crystal	space group	system	functional	remark	result
tungsten digermanide (WGe2)	Pnma	(100) face, film thickness 9.5 Å	DFT-r2SCAN	-	surface energy σ 1.96 J m⁻²
CrHfCN	P3m1	V_Hf^{0} (next to 3 C and 3 N), vs. pure elements, 48 atoms/cell	SevenNet-0 (machine-learned potential)	-	defect formation enthalpy ΔHf 4.50 eV
BeAs2	P21/c	neutral As interstitial, 48-atom cell, As-rich	DFT-r2SCAN	-	defect formation enthalpy ΔHf 2.68 eV
CaAlGaB2O7	R3c	-	SCAN	doubtful: it includes the strain energy of another functional's geometry	excess enthalpy over a mechanical mixture of R-3c CaAl2B2O7 and R-3c CaGa2B2O7 -0.745 meV/atom